Simulation summary

one N2 molecule on free-standing monolayer h-BN with a ten-atom hole (two fused rings) whose 8 rim atoms each carry one H, the relaxed defect's two sides differ, and one is called the upper, in its physisorption well on the upper side on the way in; r²SCAN+rVV10; r(N-N) of the molecule 1.099 angstrom; maximum displacement of the membrane atoms 0.24 angstrom; net spin moment 0.00 μ_B